Calculated properties

Within r2SCAN+rVV10, Mg3Sb2(0001) on a trigonal La2O3(0001) substrate is found to have an ideal work of separation (W_sep) of 1.10 J/m2, a smallest cross-interface atomic separation of 2.00 Å and a dipole potential step across the interface of 0.724 eV.
Within r2SCAN+rVV10, Ti(10-10) on a Rb2ZnCl4(011) substrate (remark: this method failed a lab check: work of separation) is found to have an ideal work of separation (W_sep) of 1.49 J/m2.